{"formula": "NiTe2(0001) contact on GaAs(111)B", "xc": "r²SCAN+rVV10 with HSE06 band edges", "remark": "this method failed a lab check: a barrier's change between two metals on one substrate", "electron Schottky barrier [eV]": 1.15, "hole Schottky barrier [eV]": 0.16}
{"formula": "HfB2(10-11) contact on KHgF3(110)", "xc": "r²SCAN+rVV10 with HSE06 band edges", "remark": "this method failed a lab check: a barrier's change between two metals on one substrate", "electron Schottky barrier [eV]": -0.36, "hole Schottky barrier [eV]": 2.53}
{"formula": "Cr(111) deposited on Er(0001)", "xc": "r²SCAN+rVV10", "interfacial work of separation [J m⁻²]": 3.65, "minimum atom–atom distance between film and substrate [Å]": 2.58, "ΔΦ (film relative to the substrate) [eV]": 0.33}
{"formula": "Cr(110)/HfSiO4(100) interface", "xc": "r²SCAN+rVV10", "interface distance d_int [Å]": 1.72}
{"formula": "Ga2AsSb(110) with a Cd overlayer", "xc": "r²SCAN with HSE06 band edges", "remark": "this method failed a lab check: a barrier's change between two contacts on one III–V crystal; this method failed a lab check: a barrier's change between two nitrides or other such compounds on Si or Ge", "electron Schottky barrier [eV]": 0.25, "hole Schottky barrier [eV]": 0.16}
{"formula": "NiSb(0001) contact on ZrMo2O8(20-1)", "xc": "r²SCAN+rVV10 with HSE06 band edges", "remark": "this method failed a lab check: a barrier's change between two metals on one substrate", "electron Schottky barrier [eV]": 0.73, "hole Schottky barrier [eV]": 3.60}
{"formula": "Sr2PdO3(001) on a cubic HfO2(111) substrate", "xc": "r²SCAN+rVV10 with HSE06 band edges", "valence-band edge of the film above that of the substrate [eV]": 1.81, "conduction-band edge of the film above that of the substrate [eV]": -1.59}
{"formula": "AgInTe2(110) deposited on CdTe(110)", "xc": "r²SCAN+rVV10", "interfacial work of separation [J m⁻²]": 0.74, "d_min across the interface [Å]": 2.76, "interfacial dipole [eV]": 0.09}